Crystal; Space group; Case; Functional; Mean lattice thermal conductivity at 300 K [W/(m K)]; Mean lattice thermal conductivity at 300 K with a single isotope of each element [W/(m K)]
gallium aluminum nitride GaAl2N3; No. 44; -1% biaxial strain in the (001) plane; PET-MAD-S 1.6+D3(BJ) (machine-learned potential); 119.8; 126.4